r2SCAN+rVV10 run on Ca-doped, O-deficient tetragonal ZrO2 (P42/nmc) with Ca on 3.12% of cation sites and compensating vacancies on 1.56% of O sites, in-plane lattice fixed to the polar phase's (111) plane at +1% biaxial strain, most stable orientation of this phase, one Zr31CaO63 special quasirandom structure finished: average Bader charge of Ca = 1.58 e, average Bader charge of Zr = 2.69 e, average Bader charge of O = -1.35 e
r2SCAN+rVV10 run on polar o-HfO2 with 3.12% of the cations replaced by Ca and 1.56% of the O sites left vacant as compensation, (001)-oriented film at +2% biaxial strain, single Hf31CaO63 special quasirandom structure finished: average Bader charge of Ca = 1.58 e, average Bader charge of Hf = 2.73 e, average Bader charge of O = -1.37 e